AgCd2AlO4 (I-42m), Si on Al's site, in equilibrium with the phases into which the crystal would decompose
functional: r2SCAN with HSE06 band edges
remark: further charges may be stable; Its formation energy is below zero at every Fermi level, so either the crystal takes up this defect in bulk, or a competing phase that would limit it isn't listed
formation energy (charge 0, Fermi level at VBM): -0.13 eV

orthorhombic palladium iodate (Pd(IO3)2) (Pbca), F substitutional on O (F(O)), equilibrated with the material's decomposition phases, lattice site 8c (0.24, 0.72, 0.29)
functional: r2SCAN+rVV10 with HSE06 band edges
formation energy (charge +1, Fermi level at VBM): -0.25 eV

corundum-type Mg4Nb2O9, W substitutional on Nb (W(Nb)), under the most favorable growth conditions for the defect
functional: r2SCAN with HSE06 band edges
formation energy (charge +1, Fermi level at VBM): -3.45 eV
formation energy (charge 0, Fermi level at VBM): 0.85 eV
formation energy (charge -1, Fermi level at VBM): 5.49 eV

Bi3TaO7 (P-1), Mn on Ta's site, site 1b at 0 0 0.5, in the growth that favours it most
functional: r2SCAN with HSE06 band edges
remark: further charges may be stable
formation energy (charge +1, Fermi level at VBM): 1.25 eV

monoclinic Rb3Tl2I5 (C2/m), native Rb interstitial (Rb(i)), under the most favorable growth conditions for the defect
functional: r2SCAN+rVV10 with HSE06 band edges
remark: further charges may be stable
formation energy (charge +1, Fermi level at VBM): -0.73 eV

Au2(SeO3)2(SeO4) (Cmc21), interstitial Au, in equilibrium with the phases into which the crystal would decompose
functional: r2SCAN+rVV10 with HSE06 band edges
remark: further charges may be stable
formation energy (charge +1, Fermi level at VBM): -0.46 eV

β-barium hexafluorozirconate, La substitutional on Ba (La(Ba)), under the most favorable growth conditions for the defect
functional: r2SCAN with HSE06 band edges
remark: further charges may be stable
formation energy (charge +1, Fermi level at VBM): -6.20 eV

M-yttrium tantalate, native Ta interstitial (Ta(i)), under the most favorable growth conditions for the defect
functional: r2SCAN with HSE06 band edges
remark: further charges may be stable
formation energy (charge +1, Fermi level at VBM): 0.54 eV

orthorhombic MgPdPt2O6 (Cmmm), Pd-on-Mg antisite defect (Pd(Mg)), in equilibrium with the host's decomposition products
functional: r2SCAN with HSE06 band edges
formation energy (charge +1, Fermi level at VBM): 0.25 eV

monoclinic BaHf2O5 (C2/m), Nb substitutional on Hf (Nb(Hf)), 4i site, fractional coordinates 0.46, 0, 0.29, growth regime where this defect forms most readily
functional: r2SCAN with HSE06 band edges
formation energy (charge +1, Fermi level at VBM): -3.43 eV
formation energy (charge 0, Fermi level at VBM): 0.51 eV
formation energy (charge -1, Fermi level at VBM): 4.99 eV
formation energy (charge -3, Fermi level at VBM): 15.42 eV

YAgSe2 (P212121), interstitial Se, in the growth that favours it most
functional: r2SCAN with HSE06 band edges
remark: further charges may be stable
formation energy (charge -2, Fermi level at VBM): 3.35 eV

tetragonal BaCu2O2 (I41/amd), Mg substitutional on Cu (Mg(Cu)), under the most favorable growth conditions for the defect
functional: r2SCAN with HSE06 band edges
remark: further charges may be stable
formation energy (charge +1, Fermi level at VBM): 0.92 eV

zinc-blende CdTe (F-43m), I on Te's site, in the growth that favours it most
functional: r2SCAN+rVV10 with HSE06 band edges
remark: further charges may be stable
formation energy (charge -1, Fermi level at VBM): 3.21 eV

Zn2TaN3 (Cmc21), Fe on Zn's site, in equilibrium with the phases into which the crystal would decompose
functional: r2SCAN with HSE06 band edges
formation energy (charge +4, Fermi level at VBM): -0.61 eV

monoclinic Ge2SiO6 (C2/c), Sb substitutional on Ge (Sb(Ge)), under the most favorable growth conditions for the defect
functional: r2SCAN with HSE06 band edges
formation energy (charge +1, Fermi level at VBM): -1.40 eV
formation energy (charge 0, Fermi level at VBM): 1.90 eV
formation energy (charge -1, Fermi level at VBM): 5.47 eV

triclinic Ca4TiN4 (P-1), native Ca interstitial (Ca(i)), under the most favorable growth conditions for the defect
functional: r2SCAN with HSE06 band edges
formation energy (charge +2, Fermi level at VBM): -0.75 eV

orthorhombic calcium titanate (Pnma), native O interstitial (O(i)), under the most favorable growth conditions for the defect
functional: r2SCAN with HSE06 band edges
remark: By its imaginary polar vibration the perfect crystal would distort at 0 K, and these numbers are for the undistorted form
formation energy (charge +2, Fermi level at VBM): 0.79 eV

L-SbOF (Pnma), F on O's site, in the growth that favours it most
functional: r2SCAN+rVV10 with HSE06 band edges
formation energy (charge +1, Fermi level at VBM): -1.46 eV
formation energy (charge 0, Fermi level at VBM): 1.33 eV
formation energy (charge -1, Fermi level at VBM): 4.27 eV

BiCuOSe (P4/nmm), Pb on Bi's site, in the growth that favours it most
functional: r2SCAN with HSE06 band edges
formation energy (charge 0, Fermi level at VBM): 0.52 eV
formation energy (charge -1, Fermi level at VBM): 0.53 eV

tetragonal BaMgAsF (P4/nmm), Mg-on-Ba antisite defect (Mg(Ba)), under the most favorable growth conditions for the defect
functional: r2SCAN with HSE06 band edges
formation energy (charge 0, Fermi level at VBM): 1.18 eV

orthorhombic Pb3ZrTi2O9 (Pmm2), Nb substitutional on Zr (Nb(Zr)), under the most favorable growth conditions for the defect
functional: r2SCAN with HSE06 band edges
remark: further charges may be stable
formation energy (charge +1, Fermi level at VBM): -2.28 eV

orthorhombic Ge2ON2 (Cmc21), Ge-on-N antisite defect (Ge(N)), in equilibrium with the host's decomposition products
functional: r2SCAN with HSE06 band edges
formation energy (charge +2, Fermi level at VBM): 0.52 eV

Nb2MoO8 (P1), Ti on Nb's site, site 1a at 0 0 0, in the growth that favours it most
functional: r2SCAN with HSE06 band edges
formation energy (charge +2, Fermi level at VBM): -1.01 eV
formation energy (charge -1, Fermi level at VBM): 2.82 eV

triclinic CaHfTi2O7 (P-1), Nb substitutional on Ti (Nb(Ti)), 2i site, fractional coordinates 0.13, 0.88, 0.25, growth regime where this defect forms most readily
functional: r2SCAN with HSE06 band edges
formation energy (charge +1, Fermi level at VBM): -3.44 eV
formation energy (charge 0, Fermi level at VBM): 0.48 eV
formation energy (charge -1, Fermi level at VBM): 4.67 eV